Simulation summary

According to HSE06-D3//r²SCAN+rVV10, Mo(C6H6)2 adsorbed on α-cristobalite SiO2(101) with 4.9 × 10¹⁴ single silanols per cm² (coverage 0.61 × 10¹⁴ cm⁻², molecular state) (remark: the same calculation in r2SCAN+rVV10 missed its lab check) has a ΔE_ads (negative means binding) of -0.92 eV. According to PBE0-D3(BJ)//ωB97X-D3(BJ), the gas-phase dissociative electron attachment e⁻ + TiCl3(NHtBu) → TiCl2(NHtBu) + Cl⁻ (remark: not checked against measurements) has a thermodynamic energy threshold E_thr at 0 K of 0.54 eV.